formula; symmetry; system; method; remark; result
Zn3Hf2; -; (001) surface slab, about 8 Å thick; r2SCAN; -; density of states within about 0.2 eV of the Fermi level 0.960 states/eV per atom
Sn6Ru4Sc; I-42m; (001) facet, 14.6 Å film; PBEsol; -; density of states within about 0.2 eV of the Fermi level 0.512 states/eV per atom
MgCoAs; Pnma; (110) surface, 6.7 Å film; r²SCAN+rVV10; doubtful; "density of states within about 0.2 eV of the Fermi level 0.290 states/eV per atom; spin polarisation near the Fermi level 56.92 %; largest spin moment on one atom 1.619 μB"
Sc4PtIn3; P4/mmm; (110) surface, 4.6 Å film; HSE06; doubtful; density of states within about 0.2 eV of the Fermi level 0.414 states/eV per atom
Ag2Zn3Ga2; C2/m; (001) surface, 19.6 Å film; r2SCAN; -; density of states within about 0.2 eV of the Fermi level 0.296 states/eV per atom
Al5Ni2Rh2Ir; R3m; (11-20) facet, 8.3 Å film; LDA; -; density of states within about 0.2 eV of the Fermi level 0.441 states/eV per atom
Ni3Ge4; C2/m; -; HISS; -; density of states within about 0.2 eV of the Fermi level 0.279 states/eV per atom
RuCaBN; P4/nmm; (100) facet, 5.4 Å film; PBEsol; -; density of states within about 0.2 eV of the Fermi level 0.671 states/eV per atom
VTiC; I41md; (110) facet, 4.3 Å film; mBEEF; -; density of states within about 0.2 eV of the Fermi level 0.625 states/eV per atom
Ga2ZnRuSc4; R-3m; -; HSE06; -; density of states within about 0.2 eV of the Fermi level 0.366 states/eV per atom
NbTa6; R-3; -; r²SCAN+SOC; -; density of states within about 0.2 eV of the Fermi level 1.325 states/eV per atom
SnMgP; -; (10-11) surface slab, about 8 Å thick (on the ordered crystal's own axes), with Pb for the outermost Sn; r2SCAN; -; density of states within about 0.2 eV of the Fermi level 0.474 states/eV per atom
Co3FeY2; P63/mmc; (10-10) facet, 13.2 Å film; optPBE-vdW; -; "density of states within about 0.2 eV of the Fermi level 1.131 states/eV per atom; spin polarisation near the Fermi level -45.74 %; largest spin moment on one atom 2.190 μB"
YbAu2; I4/mmm; -; HSE06; -; "density of states within about 0.2 eV of the Fermi level 0.356 states/eV per atom; mean Fermi velocity 6.794 10⁵ m/s"
ordered In0.5Al0.5S; I4/mcm; -; r²SCAN+D4; -; density of states within about 0.2 eV of the Fermi level 0.029 states/eV per atom
Bi2YLa; R-3m; (11-20) facet, 11.3 Å film; r²SCAN+SOC; -; density of states within about 0.2 eV of the Fermi level 0.380 states/eV per atom